Relaxed structures from a DFT study of interstitial Zn at the As core of the perfect 60° dislocation in GaAs (F-43m)

They can include metastable forms and reference structures, such as a clean host or a free molecule. Learned potentials proposed many of the starting structures, and made any amorphous part.

The defect in the dipole's cell (As288Ga288Zn, charge +1, net moment 1 μB), relaxed in r2SCAN:
577
Lattice="18.9511 -19.7375 -0.8986 22.6495 19.7375 0.508 0 0 16.0337" pbc="T T T"
As 24.832 -0.433 -0.23
As 23.03 -3.711 0.025
Ga 18.367 -2.89 0.027
Ga 25.334 -2.868 0.018
Ga 23.191 -6.174 0.147
As 16.139 -3.785 0.14
As 20.635 -16.868 0.209
Ga 23.006 -16.023 0.197
As 23.181 -13.558 0.23
Ga 25.538 -12.753 0.233
As 25.603 -10.266 0.223
Ga 20.932 -9.461 0.228
As 20.887 -7 0.179
As 27.961 -6.91 0.2
As 30.345 -3.434 0.185
Ga 16.119 -16.043 0.269
As 16.274 -13.589 0.332
Ga 18.579 -12.754 0.269
As 18.63 -10.3 0.28
Ga 27.946 -9.425 0.253
Ga 16.291 -6.226 0.257
Ga 30.305 -5.99 0.263
Ga 14.073 -9.492 0.403
As 14.026 -7.068 0.422
As 11.214 -0.61 0.36
As 11.785 -10.285 0.523
Ga 11.7 -3.021 0.498
Ga 32.883 -2.739 0.49
Ga 9.486 -6.339 0.638
As 7.174 -7.033 0.731
As 40.423 -0.443 0.664
As 33.503 -0.318 0.736
Ga 35.913 0.442 0.693
As 9.494 -3.944 0.759
As 36.457 2.866 0.839
Ga 5.165 -2.858 0.883
Ga 1.191 0.434 1.048
Ga 32.136 3.974 1.007
Ga 34.442 7.045 0.966
As 5.679 -0.435 1.069
Ga 8.083 0.343 1.079
As 8.757 2.771 1.097
As 29.901 3.115 1.14
Ga 11.224 3.607 1.109
As 32.129 6.363 1.062
As 11.265 6.103 1.161
Ga 27.563 7.081 1.238
Ga 29.82 10.293 1.168
As 25.314 6.189 1.346
Ga 13.636 6.926 1.289
As 13.653 9.445 1.253
As 27.528 9.503 1.257
Ga 16 10.265 1.334
Ga 22.969 10.272 1.347
As 16.066 12.754 1.345
Ga 25.331 13.583 1.342
As 14.524 -0.695 1.448
As 16.229 2.776 1.404
Ga 25.446 3.744 1.404
As 18.389 6.13 1.388
Ga 20.7 6.968 1.391
As 20.663 9.431 1.368
As 23.027 12.73 1.379
Ga 18.426 13.55 1.391
As 25.502 16.036 1.424
As 23.211 2.858 1.493
Ga 18.535 3.662 1.463
As 18.624 16.014 1.455
Ga 20.998 16.856 1.465
Ga 16.698 0.336 1.72
Ga 23.632 0.421 1.73
As 21.379 -0.448 1.754
As 28.28 -0.357 1.767
Ga 21.814 -2.887 2.002
As 19.542 -3.73 2.053
As 26.613 -3.653 2.064
Ga 28.957 -2.769 2.117
Ga 30.271 0.908 2.059
Ga 19.529 -16.03 2.222
Ga 22.032 -12.736 2.237
As 22.094 -10.272 2.233
Ga 24.421 -9.45 2.22
As 24.394 -6.975 2.166
Ga 19.714 -6.185 2.178
Ga 26.72 -6.131 2.182
Ga 15.023 -3.039 2.178
As 17.194 -16.889 2.261
As 19.706 -13.573 2.266
As 29.11 -10.306 2.273
Ga 17.491 -9.484 2.291
As 17.441 -7.041 2.259
As 31.479 -6.89 2.296
Ga 12.336 0.46 2.301
Ga 15.179 -12.739 2.352
As 15.203 -10.305 2.391
Ga 33.857 -6.127 2.445
Ga 10.636 -9.52 2.55
Ga 12.879 -6.306 2.451
As 12.794 -3.887 2.463
As 34.019 -3.641 2.5
As 10.612 -7.118 2.616
Ga 36.455 -2.867 2.566
As 36.969 -0.436 2.685
Ga 39.35 0.415 2.678
Ga 6.08 -6.204 2.76
Ga 8.475 -3.089 2.811
Ga 32.571 0.732 2.783
As 6.171 -3.771 2.861
Ga 35.459 3.789 2.863
As 35.536 6.211 2.948
As 2.263 -0.421 3.049
As 33.168 3.088 2.979
As 9.062 -0.723 3.091
Ga 4.635 0.437 3.077
As 12.537 2.805 3.072
As 5.181 2.866 3.098
Ga 7.613 3.638 3.11
As 7.741 6.124 3.142
Ga 30.994 7.119 3.089
Ga 28.76 3.908 3.162
As 28.716 6.315 3.225
Ga 10.114 6.91 3.197
As 30.963 9.521 3.151
Ga 12.485 10.317 3.24
Ga 14.963 3.578 3.341
As 14.849 6.079 3.319
As 17.169 9.421 3.347
As 24.113 9.453 3.343
Ga 26.395 10.306 3.277
As 26.431 12.742 3.329
As 26.598 2.915 3.414
As 21.877 6.153 3.4
Ga 17.186 6.938 3.377
Ga 24.158 7.004 3.353
Ga 19.501 10.248 3.371
As 19.569 12.716 3.392
Ga 21.899 13.554 3.392
Ga 24.43 16.882 3.444
As 19.759 2.841 3.497
Ga 22.035 3.699 3.478
As 22.097 16.013 3.46
Ga 20.194 0.402 3.725
Ga 27.052 0.5 3.719
Zn 13.949 -0.847 3.756
As 17.947 -0.477 3.756
As 24.834 -0.432 3.778
As 23.031 -3.71 4.034
Ga 25.334 -2.867 4.025
Ga 18.377 -2.911 4.052
As 20.635 -16.865 4.218
Ga 23.008 -16.023 4.208
As 23.179 -13.557 4.239
Ga 25.539 -12.758 4.244
As 25.603 -10.27 4.231
Ga 20.929 -9.459 4.237
As 20.885 -6.999 4.189
As 27.959 -6.915 4.207
Ga 23.189 -6.173 4.156
As 16.161 -3.83 4.211
As 30.342 -3.436 4.191
Ga 16.116 -16.041 4.278
As 16.271 -13.587 4.343
Ga 18.576 -12.753 4.278
As 18.628 -10.3 4.29
Ga 27.947 -9.431 4.261
Ga 16.301 -6.259 4.28
Ga 30.303 -5.992 4.27
As 11.281 -0.553 4.319
Ga 14.072 -9.501 4.414
As 14.027 -7.08 4.436
As 11.783 -10.289 4.531
Ga 11.694 -2.997 4.471
Ga 32.88 -2.74 4.497
As 7.179 -7.031 4.741
Ga 9.495 -6.345 4.653
As 40.424 -0.443 4.673
As 33.499 -0.318 4.743
Ga 35.909 0.443 4.699
As 9.507 -3.949 4.78
As 36.455 2.866 4.847
Ga 5.178 -2.859 4.89
Ga 32.136 3.972 5.015
Ga 34.44 7.042 4.974
As 5.725 -0.44 5.072
Ga 8.146 0.333 5.074
Ga 1.193 0.436 5.058
As 8.78 2.748 5.117
As 29.9 3.114 5.149
As 32.128 6.36 5.07
Ga 11.293 3.416 5.164
As 11.3 5.982 5.201
Ga 27.563 7.082 5.246
Ga 29.821 10.294 5.177
Ga 13.637 6.903 5.302
As 13.653 9.429 5.26
As 27.529 9.504 5.265
Ga 15.998 10.259 5.342
Ga 25.335 13.585 5.349
As 16.231 2.784 5.426
Ga 25.446 3.746 5.411
As 18.393 6.132 5.396
As 25.314 6.191 5.354
Ga 20.703 6.97 5.398
As 20.666 9.433 5.375
Ga 22.972 10.274 5.354
As 16.064 12.749 5.353
As 23.03 12.731 5.386
Ga 18.425 13.548 5.399
As 25.511 16.038 5.429
As 23.211 2.859 5.499
Ga 18.54 3.665 5.469
As 18.623 16.013 5.463
Ga 20.997 16.857 5.474
Ga 16.808 0.369 5.742
Ga 23.641 0.423 5.742
As 21.392 -0.447 5.773
As 28.279 -0.357 5.776
As 14.683 -0.746 5.938
Ga 21.824 -2.886 6.017
As 19.554 -3.734 6.074
As 26.613 -3.651 6.071
Ga 28.958 -2.769 6.124
Ga 30.271 0.908 6.07
Ga 19.525 -16.028 6.228
Ga 22.028 -12.733 6.244
As 22.091 -10.269 6.241
Ga 24.419 -9.448 6.225
As 24.394 -6.974 6.173
Ga 19.717 -6.189 6.194
Ga 26.719 -6.129 6.186
As 17.192 -16.888 6.268
As 19.703 -13.571 6.274
As 29.114 -10.319 6.273
Ga 17.493 -9.491 6.308
As 17.446 -7.051 6.286
As 31.478 -6.891 6.302
Ga 15.048 -3.119 6.282
Ga 15.178 -12.738 6.364
As 15.201 -10.304 6.406
Ga 12.873 -6.288 6.451
Ga 33.856 -6.127 6.451
As 12.784 -3.873 6.455
As 34.016 -3.642 6.507
Ga 10.636 -9.524 6.559
As 10.614 -7.124 6.631
Ga 36.452 -2.868 6.572
As 36.963 -0.436 6.691
Ga 39.343 0.416 6.681
Ga 6.08 -6.204 6.769
Ga 8.469 -3.082 6.829
Ga 32.57 0.732 6.792
As 6.17 -3.772 6.871
Ga 35.459 3.789 6.872
As 2.28 -0.419 7.05
As 33.168 3.088 6.988
As 35.535 6.211 6.957
As 9.061 -0.717 7.122
Ga 4.662 0.437 7.077
As 5.191 2.867 7.104
Ga 7.629 3.63 7.128
As 7.747 6.118 7.147
Ga 30.993 7.117 7.097
As 12.658 2.699 7.215
Ga 28.759 3.908 7.17
As 28.715 6.315 7.233
Ga 10.129 6.887 7.191
As 30.963 9.519 7.16
Ga 12.484 10.314 7.242
As 14.872 6.107 7.33
Ga 26.396 10.307 7.285
As 26.432 12.743 7.337
As 26.597 2.915 7.423
Ga 14.988 3.62 7.384
As 21.881 6.158 7.409
Ga 17.201 6.956 7.386
Ga 24.161 7.007 7.362
As 17.178 9.434 7.355
As 24.115 9.455 7.351
Ga 19.508 10.256 7.379
As 19.574 12.722 7.4
Ga 21.905 13.559 7.399
Ga 24.44 16.886 7.449
Ga 13.114 0.248 7.474
As 19.766 2.849 7.508
Ga 22.04 3.704 7.485
As 22.104 16.017 7.466
Ga 27.053 0.501 7.73
As 17.983 -0.457 7.794
As 24.835 -0.431 7.793
Ga 20.224 0.412 7.751
As 23.036 -3.71 8.048
Ga 25.338 -2.865 8.036
Ga 18.39 -2.896 8.064
As 20.633 -16.866 8.22
Ga 23.005 -16.02 8.209
As 23.178 -13.555 8.241
Ga 25.537 -12.754 8.244
As 25.603 -10.266 8.233
Ga 20.93 -9.46 8.248
As 20.887 -6.999 8.203
As 27.96 -6.91 8.208
Ga 23.191 -6.173 8.166
As 30.344 -3.434 8.198
Ga 16.116 -16.042 8.287
Ga 18.577 -12.755 8.291
As 18.63 -10.303 8.307
Ga 27.947 -9.425 8.254
Ga 16.306 -6.274 8.314
Ga 30.305 -5.99 8.275
As 16.19 -3.849 8.269
As 16.271 -13.588 8.353
Ga 14.068 -9.486 8.425
As 14.02 -7.061 8.445
As 11.141 -0.666 8.439
As 11.783 -10.287 8.542
Ga 11.666 -3.039 8.47
Ga 32.882 -2.74 8.505
Ga 9.476 -6.363 8.663
As 40.419 -0.442 8.672
Ga 35.91 0.442 8.708
As 7.165 -7.044 8.752
As 9.481 -3.976 8.79
As 33.5 -0.318 8.752
Ga 5.179 -2.853 8.901
As 36.455 2.866 8.855
Ga 32.136 3.973 9.024
Ga 34.441 7.044 8.984
As 5.717 -0.435 9.091
Ga 1.185 0.437 9.05
Ga 8.143 0.353 9.108
As 8.812 2.763 9.13
As 32.128 6.362 9.079
As 29.9 3.115 9.158
Ga 11.347 3.458 9.196
As 11.306 6.009 9.214
Ga 29.815 10.284 9.187
Ga 13.644 6.924 9.307
Ga 27.561 7.079 9.255
As 13.656 9.443 9.267
As 27.524 9.499 9.275
Ga 16.002 10.268 9.349
As 16.253 2.829 9.444
Ga 25.446 3.745 9.421
As 18.404 6.149 9.405
As 25.313 6.19 9.363
Ga 20.711 6.98 9.408
As 20.671 9.441 9.384
Ga 22.976 10.279 9.363
As 23.033 12.735 9.394
As 16.066 12.755 9.36
Ga 18.427 13.552 9.406
Ga 25.337 13.588 9.358
As 25.513 16.039 9.439
As 14.485 -0.559 9.544
As 23.211 2.86 9.509
Ga 18.558 3.684 9.485
As 18.623 16.016 9.469
Ga 20.996 16.857 9.477
Ga 16.705 0.388 9.706
As 21.396 -0.445 9.797
As 28.282 -0.356 9.786
Ga 23.644 0.426 9.761
Ga 21.828 -2.886 10.03
As 19.556 -3.725 10.089
As 26.617 -3.65 10.079
Ga 28.961 -2.768 10.133
Ga 30.273 0.909 10.08
Ga 19.528 -16.033 10.235
As 22.095 -10.272 10.249
Ga 24.421 -9.448 10.231
As 24.397 -6.974 10.181
Ga 19.718 -6.182 10.205
Ga 26.721 -6.128 10.191
Ga 14.95 -2.935 10.174
As 17.194 -16.891 10.276
As 19.707 -13.577 10.283
Ga 22.031 -12.736 10.25
As 29.108 -10.288 10.272
Ga 17.495 -9.492 10.326
As 17.45 -7.051 10.312
As 31.48 -6.884 10.31
Ga 15.178 -12.735 10.372
As 15.201 -10.299 10.412
Ga 12.876 -6.261 10.468
Ga 33.859 -6.123 10.46
As 12.757 -3.84 10.474
As 34.02 -3.639 10.516
Ga 10.64 -9.516 10.57
As 10.618 -7.114 10.639
Ga 36.456 -2.867 10.581
As 36.968 -0.435 10.7
Ga 39.349 0.414 10.69
Ga 6.085 -6.193 10.779
Ga 8.492 -3.055 10.839
Ga 32.572 0.733 10.801
As 6.185 -3.756 10.881
Ga 35.46 3.789 10.881
As 2.247 -0.419 11.048
As 33.169 3.089 10.997
As 35.536 6.212 10.967
Ga 4.608 0.448 11.065
As 5.182 2.871 11.103
Ga 7.619 3.643 11.121
As 7.741 6.132 11.147
Ga 30.996 7.12 11.107
As 9.063 -0.669 11.181
As 12.652 2.734 11.248
Ga 28.761 3.91 11.179
As 28.717 6.316 11.242
Ga 10.111 6.935 11.176
As 30.966 9.522 11.169
Ga 12.486 10.325 11.249
As 14.874 6.132 11.339
Ga 26.398 10.311 11.295
As 26.436 12.749 11.347
Ga 13.234 0.278 11.393
As 26.599 2.915 11.432
Ga 14.978 3.652 11.387
As 21.881 6.159 11.419
Ga 17.206 6.967 11.394
Ga 24.161 7.008 11.372
As 17.18 9.443 11.364
As 24.116 9.458 11.36
Ga 19.51 10.261 11.387
As 19.573 12.725 11.408
Ga 21.902 13.559 11.407
As 19.765 2.855 11.521
Ga 22.041 3.703 11.497
As 22.096 16.016 11.472
Ga 24.429 16.884 11.453
Ga 20.166 0.411 11.743
Ga 27.058 0.502 11.74
As 17.901 -0.448 11.773
As 24.842 -0.432 11.803
Ga 25.342 -2.868 12.046
As 23.04 -3.712 12.057
Ga 18.357 -2.881 12.062
As 20.634 -16.868 12.23
Ga 23.005 -16.022 12.215
Ga 25.535 -12.75 12.249
As 25.603 -10.262 12.242
As 20.892 -7.001 12.21
As 27.96 -6.902 12.217
Ga 23.196 -6.175 12.175
As 16.119 -3.751 12.192
As 30.346 -3.432 12.209
Ga 16.119 -16.043 12.295
As 23.179 -13.557 12.25
Ga 18.581 -12.761 12.299
As 18.636 -10.31 12.316
Ga 20.934 -9.462 12.255
Ga 27.942 -9.411 12.261
Ga 16.279 -6.2 12.295
Ga 30.306 -5.986 12.285
As 16.274 -13.589 12.359
Ga 14.072 -9.481 12.432
As 11.261 -0.614 12.423
As 11.786 -10.283 12.55
As 14.019 -7.054 12.451
Ga 11.662 -3.025 12.518
Ga 32.884 -2.739 12.514
Ga 9.482 -6.35 12.668
As 40.421 -0.443 12.686
Ga 35.914 0.442 12.717
As 7.17 -7.038 12.76
As 9.475 -3.959 12.81
As 33.503 -0.317 12.761
Ga 5.166 -2.854 12.903
As 36.457 2.866 12.864
Ga 32.137 3.974 13.033
Ga 34.443 7.046 12.993
As 5.651 -0.426 13.069
Ga 1.187 0.435 13.067
Ga 8.036 0.369 13.113
As 8.773 2.776 13.125
As 32.13 6.363 13.088
As 29.901 3.116 13.167
Ga 11.28 3.576 13.15
As 11.277 6.086 13.194
Ga 29.818 10.289 13.194
Ga 13.639 6.935 13.314
Ga 27.562 7.081 13.263
As 13.655 9.452 13.278
As 27.526 9.501 13.283
As 16.246 2.842 13.442
Ga 25.446 3.744 13.43
As 18.401 6.151 13.415
As 25.313 6.189 13.372
Ga 20.71 6.98 13.418
As 20.668 9.44 13.393
Ga 16.003 10.27 13.359
Ga 22.974 10.278 13.372
As 23.029 12.734 13.402
As 16.067 12.757 13.37
Ga 18.428 13.552 13.416
Ga 25.332 13.587 13.365
As 25.502 16.038 13.442
As 23.211 2.859 13.519
Ga 18.557 3.689 13.497
As 18.624 16.016 13.48
Ga 20.998 16.857 13.489
As 14.454 -0.533 13.552
Ga 16.685 0.415 13.729
As 21.377 -0.447 13.782
As 28.284 -0.356 13.796
Ga 23.631 0.422 13.757
Ga 21.815 -2.885 14.027
As 19.542 -3.726 14.077
As 26.618 -3.653 14.092
Ga 28.962 -2.768 14.144
Ga 30.274 0.91 14.09
Ga 19.53 -16.034 14.246
Ga 24.424 -9.45 14.243
As 24.399 -6.976 14.192
Ga 19.714 -6.182 14.204
Ga 26.723 -6.131 14.206
Ga 14.944 -2.917 14.175
As 17.195 -16.891 14.285
As 19.71 -13.579 14.293
Ga 22.034 -12.738 14.261
As 22.097 -10.273 14.259
As 29.103 -10.271 14.282
Ga 17.491 -9.478 14.318
As 17.439 -7.032 14.283
As 31.48 -6.881 14.321
Ga 15.18 -12.736 14.378
As 15.203 -10.301 14.416
Ga 12.879 -6.271 14.479
Ga 33.859 -6.123 14.47
As 12.77 -3.845 14.494
As 34.02 -3.638 14.525
Ga 10.64 -9.514 14.576
As 10.618 -7.111 14.644
Ga 36.456 -2.866 14.591
As 36.969 -0.435 14.71
Ga 12.543 0.388 14.699
Ga 39.35 0.414 14.701
Ga 6.068 -6.211 14.786
Ga 8.432 -3.062 14.843
Ga 32.574 0.733 14.81
As 6.145 -3.782 14.887
Ga 35.461 3.789 14.889
As 33.17 3.089 15.005
As 35.538 6.212 14.974
As 8.936 -0.694 15.106
As 2.257 -0.42 15.067
Ga 4.625 0.443 15.091
As 5.177 2.871 15.115
Ga 7.606 3.651 15.123
Ga 30.995 7.122 15.115
As 12.531 2.819 15.16
Ga 28.76 3.91 15.187
As 7.735 6.138 15.158
Ga 10.094 6.962 15.183
As 30.967 9.525 15.176
As 14.85 6.097 15.347
As 28.717 6.317 15.25
Ga 12.486 10.329 15.261
Ga 26.391 10.303 15.303
As 26.598 2.915 15.44
Ga 14.947 3.6 15.382
As 21.878 6.154 15.427
Ga 17.188 6.947 15.404
Ga 24.158 7.003 15.38
As 17.171 9.428 15.373
As 24.11 9.451 15.369
Ga 19.503 10.252 15.397
As 19.571 12.719 15.418
As 26.422 12.737 15.354
Ga 21.901 13.556 15.417
As 19.763 2.847 15.526
Ga 22.038 3.7 15.506
As 22.098 16.014 15.484
Ga 24.433 16.883 15.465
Ga 20.172 0.404 15.741
Ga 27.051 0.5 15.745
As 17.914 -0.457 15.772
